Calculated properties

Within r2SCAN meta-GGA, Sb_Ge at the PtGe2(100)/Ge(001) interface (0.78×10¹⁴ cm⁻²) (remark: the Fermi level reaches a band edge; an idealized interface; this method failed its lab check) is found to have a shift of the electron barrier (doped less clean) of -0.01 eV.